When Sr2Ag3ZnIn4 (space group P-4m2) is calculated with r2SCAN, the interband ε2 (0.5 eV) is 69, the interband ε2 (0.75 eV) is 37, the interband ε2 (1 eV) is 27, the interband ε2 (1.25 eV) is 21, the interband ε2 (1.5 eV) is 22 and the interband ε2 (2 eV) is 13.
When CuPd$_6$La$_2$ (space group C2/m, No. 12) is calculated with r2SCAN, the interband ε2 (0.5 eV) is 39, the interband ε2 (0.75 eV) is 35, the interband ε2 (1 eV) is 31, the interband ε2 (1.25 eV) is 22, the interband ε2 (1.5 eV) is 21 and the interband ε2 (2 eV) is 20.
When Hg$_2$K (space group Imma, No. 74) is calculated with r2SCAN, the interband ε2 (3 eV) is 13 and the interband ε2 (5 eV) is 2.8.
We ran r2SCAN on LaIrBN (space group P4/nmm) and found that its interband ε2 (0.5 eV) is 5.1, its interband ε2 (0.75 eV) is 9.0, its interband ε2 (1 eV) is 8.4, its interband ε2 (1.25 eV) is 9.0, its interband ε2 (1.5 eV) is 8.6 and its interband ε2 (2 eV) is 11.
When CuZrSi (space group Pnma, No. 62) is calculated with r2SCAN, the interband ε2 (3 eV) is 15 and the interband ε2 (5 eV) is 11.
We ran r2SCAN on InPd$_7$As$_2$Te$_2$ (space group I4/mmm, No. 139) and found that its interband ε2 (3 eV) is 8.6 and its interband ε2 (5 eV) is 4.6.
When GaMg$_2$La$_3$ (space group P$\bar{3}$m1, No. 164) is calculated with r2SCAN, the interband ε2 (3 eV) is 11 and the interband ε2 (5 eV) is 6.0.
We ran r2SCAN+rVV10 on C$_6$HN$_2$OS$_4$ (space group Fdd2, No. 43) and found that its interband ε2 (0.5 eV) is 0.76, its interband ε2 (0.75 eV) is 0.00, its interband ε2 (1 eV) is 0.00, its interband ε2 (1.25 eV) is 0.19, its interband ε2 (1.5 eV) is 4.4 and its interband ε2 (2 eV) is 8.0.
When V$_3$Zr$_2$Si (space group P6$_3$/mmc, No. 194) is calculated with r2SCAN, the interband ε2 (3 eV) is 17 and the interband ε2 (5 eV) is 11.
We ran r2SCAN on Ni$_4$La$_2$Ge$_3$As (space group P4mm, No. 99) and found that its interband ε2 (3 eV) is 8.7 and its interband ε2 (5 eV) is 11.
When SnAl$_2$Pd$_9$ (space group P4/mmm, No. 123) is calculated with r2SCAN, the interband ε2 (3 eV) is 13 and the interband ε2 (5 eV) is 5.7.
We ran r2SCAN on TiV2Cr (space group P4/mmm) and found that its interband ε2 (3 eV) is 26 and its interband ε2 (5 eV) is 7.8.